ωB97X-D3(BJ) predicts that the first-order saddle point on the gas-phase protolysis pathway from HfI4 + CH3OH to Hf(CH3O)I3 + HI (singlet path) has a length of the Hf-I bond being cleaved of 3.10 Å, a Mayer bond order of the breaking Hf–I bond of 0.40, a length of the H-O bond being cleaved of 1.49 Å, a Mayer bond order of the breaking H–O bond of 0.16, a forming Hf–O bond length of 1.98 Å and a Mayer bond order (MBO) of the Hf–O bond being formed of 0.88. ωB97X-D3(BJ) predicts that the bimolecular gas-phase insertion step SiH2 + HfI4 → Hf(SiH2I)I3 has a R_Hf–I (reacting bond in reactant 1) of 2.64 Å, a MBO of the reacting Hf–I bond in reactant 1 of 1.26 and a q_Hirshfeld(Hf) in the first reactant of 0.39 e. ωB97X-D3(BJ) predicts that the reactant complex (RC) for HfI4 + HOSiH2OSiH2OH → Hf(OSiH2OSiH2OH)I3 + HI in the gas phase (singlet; path: proton relay through the neighboring OH; second reactant: a molecular model of a pair of neighbouring silanols; surface modeled: silica) has a Hf-I bond length (bond that breaks during the reaction) of 2.80 Å, a Mayer bond order of the Hf–I bond broken in the reaction of 0.91, a H-O bond length (bond that breaks during the reaction) of 0.97 Å, a Mayer bond order of the H–O bond broken in the reaction of 0.88, a separation of the hafnium and oxygen atoms between which the reaction forms a bond of 2.32 Å and a Hf-O Mayer bond order (bond formed by the reaction) of 0.36. ωB97X-D3(BJ) predicts that the transition state for HfI4 + cyclo[CH2SiH2CH2SiH2] → Hf(CH2SiH2CH2SiH2I)I3 in the gas phase (singlet path; second reactant: a molecular model of a carbosilane ring of two Si; surface modeled: a low-k organosilicate) (remark: another of the model's groups binds in the highest saddle, which may lie too low) has a length of the Hf-I bond being cleaved of 2.88 Å, a Mayer bond order of the breaking Hf–I bond of 0.63, a length of the Si-C bond being cleaved of 2.18 Å, a Mayer bond order of the breaking Si–C bond of 0.57, a forming Hf–C bond length of 2.37 Å and a Mayer bond order (MBO) of the Hf–C bond being formed of 0.56. PBE0-D3(BJ) gives gaseous HfI2 a Hf-I bond length (central atom to ligand) of 2.672 Å, a partial charge on the central Hf from IAO population analysis of 0.58 e and a Bader partial charge on the Hf centre of 1.21 e. ωB97X-D3(BJ) predicts that the gas-phase reaction HfI4 + SiH(OSiH3)3 → HfHI3 + SiI(OSiH3)3 (second reactant: a molecular model of a hydride; surface modeled: silica) has a R_Hf–I (reacting bond in reactant 1) of 2.64 Å, a MBO of the reacting Hf–I bond in reactant 1 of 1.26, a q_Hirshfeld(Hf) in the first reactant of 0.39 e, a d(Si–H) of the reacting bond in the second reactant of 1.47 Å, a Mayer bond index for the Si-H bond that reacts in the second reactant of 0.97 and a q_Hirshfeld(Si) at the reaction site in reactant 2 of 0.56 e. ωB97X-D3(BJ) predicts that the gas-phase reaction HfI4 + B(OH)(OSiH3)2 → Hf(OB(OSiH3)2)I3 + HI (second reactant: a molecular model of boron's hydroxyl; surface modeled: silica) has a R_Hf–I (reacting bond in reactant 1) of 2.64 Å, a MBO of the reacting Hf–I bond in reactant 1 of 1.26, a q_Hirshfeld(Hf) in the first reactant of 0.39 e, a d(H–O) of the reacting bond in the second reactant of 0.96 Å and a Mayer bond index for the H-O bond that reacts in the second reactant of 0.91. ωB97X-D3(BJ) predicts that the gas-phase reaction HfI4 + Si(OSiH3)3 → HfI3 + SiI(OSiH3)3 (second reactant: a molecular model of an E′ centre, which is a threefold Si with an unpaired electron; surface modeled: silica) has a R_Hf–I (reacting bond in reactant 1) of 2.64 Å, a MBO of the reacting Hf–I bond in reactant 1 of 1.26 and a q_Hirshfeld(Hf) in the first reactant of 0.39 e. ωB97X-D3(BJ) predicts that the gas-phase reaction HfI4 + cyclo[CH2SiH2CH2SiH2] → Hf(CH2SiH2CH2SiH2I)I3 (second reactant: a molecular model of a carbosilane ring of two Si; surface modeled: a low-k organosilicate) (remark: the new group bends back onto the metal, which a surface may not allow; the bond is only partly broken in the product) has a Hf–I distance in the product (broken bond) of 3.05 Å, a Mayer bond order between the formerly bonded Hf and I atoms in the product of 0.40, a newly formed Hf–C bond distance in the product of 2.19 Å, a product Mayer bond order for the newly created Hf–C bond of 1.03, a newly formed Si–I bond distance in the product of 2.47 Å and a product Mayer bond order for the newly created Si–I bond of 0.99. ωB97X-D3(BJ) predicts that the transition state of the gas-phase reaction HfI4 + SiH3OH → Hf(OSiH3)I3 + HI (singlet path; second reactant: a molecular model of a lone silanol, in its smallest model; surface modeled: silica) has a length of the Hf-I bond being cleaved of 3.05 Å, a Mayer bond order of the breaking Hf–I bond of 0.44, a length of the H-O bond being cleaved of 1.44 Å, a Mayer bond order of the breaking H–O bond of 0.18, a forming Hf–O bond length of 2.01 Å and a Mayer bond order (MBO) of the Hf–O bond being formed of 0.81. ωB97X-D3(BJ) predicts that the transition state (TS) for gas-phase formation of Hf(Si(OSiH3)3)I3 and HI from HfI4 and SiH(OSiH3)3 (singlet path; second reactant: a molecular model of a hydride; surface modeled: silica) (remark: another of the model's groups binds in the highest saddle, which may lie too low) has a length of the Hf-I bond being cleaved of 3.04 Å, a Mayer bond order of the breaking Hf–I bond of 0.45, a length of the H-Si bond being cleaved of 2.31 Å, a Mayer bond order of the breaking H–Si bond of 0.04, a forming Hf–Si bond length of 2.65 Å and a Mayer bond order (MBO) of the Hf–Si bond being formed of 0.80. ωB97X-D3(BJ) predicts that a gas-phase ligand-exchange intermediate (reactants HfI4 + AlCl3, products HfClI3 + AlCl2I) (singlet, with both the old and the new bonds) has a Hf-I bond length (bond that breaks during the reaction) of 3.01 Å, a Mayer bond order of the Hf–I bond broken in the reaction of 0.52, an Al-Cl bond length (bond that breaks during the reaction) of 2.18 Å, a Mayer bond order of the Al–Cl bond broken in the reaction of 0.89, a separation of the hafnium and chlorine atoms between which the reaction forms a bond of 2.70 Å and a Hf-Cl Mayer bond order (bond formed by the reaction) of 0.42. ωB97X-D3(BJ) predicts that the gas-phase reaction HfI4 + Si(OH)2(OSiH3)2 → Hf(OSi(OH)(OSiH3)2)I3 + HI (second reactant: a molecular model of a geminal silanol; surface modeled: silica) has a R_Hf–I (reacting bond in reactant 1) of 2.64 Å, a MBO of the reacting Hf–I bond in reactant 1 of 1.26, a q_Hirshfeld(Hf) in the first reactant of 0.39 e, a d(H–O) of the reacting bond in the second reactant of 0.96 Å and a Mayer bond index for the H-O bond that reacts in the second reactant of 0.93. ωB97X-D3(BJ) gives the gas-phase ligand exchange HfI4 + Si2H6 → HfHI3 + SiH3SiH2I a R_Hf–I (reacting bond in reactant 1) of 2.64 Å, a MBO of the reacting Hf–I bond in reactant 1 of 1.26, a q_Hirshfeld(Hf) in the first reactant of 0.39 e, a d(Si–H) of the reacting bond in the second reactant of 1.49 Å, a Mayer bond index for the Si-H bond that reacts in the second reactant of 0.95 and a q_Hirshfeld(Si) at the reaction site in reactant 2 of 0.2 e. ωB97X-D3(BJ) predicts that the gas-phase formation of HfCl3I and SiH2ClI from HfCl4 and SiH2I2 via ligand exchange has a newly formed Hf–I bond distance in product 1 of 2.65 Å, a MBO of the newly formed Hf–I bond in product 1 of 1.21, a Hirshfeld stockholder charge on the first product's hafnium atom of 0.59 e, a d(Si–Cl) of the new bond in the second product of 2.04 Å, a Mayer's bond order for the new silicon-chlorine bond in the second-listed product of 1.18 and a Hirshfeld charge of the silicon atom in the second product of 0.30 e. ωB97X-D3(BJ) predicts that the initial complex formed between HfI4 and SiCl2 in the gas phase en route to the insertion product Hf(SiCl2I)I3 (singlet) has a Hf-I bond length (bond that breaks during the reaction) of 2.81 Å, a Mayer bond order of the Hf–I bond broken in the reaction of 0.70, a separation of the hafnium and silicon atoms between which the reaction forms a bond of 3.80 Å, a Hf-Si Mayer bond order (bond formed by the reaction) of 0.00, a separation of the silicon and iodine atoms between which the reaction forms a bond of 2.69 Å and a Si-I Mayer bond order (bond formed by the reaction) of 0.70. ωB97X-D3(BJ) gives the reactant complex of the gas-phase reaction HfI4 + Si(OH)(OSiH3)3 → Hf(OH)I3 + SiI(OSiH3)3 (singlet; second reactant: a molecular model of a lone silanol; surface modeled: silica) a Hf-I bond length (bond that breaks during the reaction) of 2.77 Å, a Mayer bond order of the Hf–I bond broken in the reaction of 1.03, a Si-O bond length (bond that breaks during the reaction) of 1.67 Å, a Mayer bond order of the Si–O bond broken in the reaction of 1.08, a separation of the hafnium and oxygen atoms between which the reaction forms a bond of 2.34 Å and a Hf-O Mayer bond order (bond formed by the reaction) of 0.35. ωB97X-D3(BJ) predicts that the transition state of the gas-phase reaction HfI4 + Si(OH)(OSiH3)3 → Hf(OSi(OSiH3)3)I3 + HI (singlet path; second reactant: a molecular model of a lone silanol; surface modeled: silica) (remark: another of the model's groups binds in the highest saddle, which may lie too low) has a length of the Hf-I bond being cleaved of 3.06 Å, a Mayer bond order of the breaking Hf–I bond of 0.48, a length of the H-O bond being cleaved of 1.49 Å, a Mayer bond order of the breaking H–O bond of 0.17, a forming Hf–O bond length of 2.10 Å and a Mayer bond order (MBO) of the Hf–O bond being formed of 0.70. ωB97X-D3(BJ) gives the gas-phase ligand exchange HfI4 + SiH2Cl2 → HfClI3 + SiH2ClI a R_Hf–I (reacting bond in reactant 1) of 2.64 Å, a MBO of the reacting Hf–I bond in reactant 1 of 1.26, a q_Hirshfeld(Hf) in the first reactant of 0.39 e, a d(Si–Cl) of the reacting bond in the second reactant of 2.04 Å, a Mayer bond index for the Si-Cl bond that reacts in the second reactant of 1.18 and a Hirshfeld partial charge on the Si atom of the second reactant of 0.35 e. ωB97X-D3(BJ) gives the gas-phase reaction HfI4 + cyclo[OSiH2OSiH2] → Hf(OSiH2OSiH2I)I3 (second reactant: a molecular model of a siloxane ring of two Si; surface modeled: silica) a R_Hf–I (reacting bond in reactant 1) of 2.64 Å, a MBO of the reacting Hf–I bond in reactant 1 of 1.26, a q_Hirshfeld(Hf) in the first reactant of 0.39 e, a d(Si–O) of the reacting bond in the second reactant of 1.68 Å, a Mayer bond index for the Si-O bond that reacts in the second reactant of 1.06 and a q_Hirshfeld(Si) at the reaction site in reactant 2 of 0.5 e. ωB97X-D3(BJ) predicts that the gas-phase reaction HfI4 + SiH(NH2)3 → HfHI3 + SiI(NH2)3 (second reactant: a molecular model of a hydride on nitride; surface modeled: silicon nitride) has a R_Hf–I (reacting bond in reactant 1) of 2.64 Å, a MBO of the reacting Hf–I bond in reactant 1 of 1.26, a q_Hirshfeld(Hf) in the first reactant of 0.39 e, a d(Si–H) of the reacting bond in the second reactant of 1.49 Å, a Mayer bond index for the Si-H bond that reacts in the second reactant of 0.95 and a Hirshfeld partial charge on the Si atom of the second reactant of 0.42 e.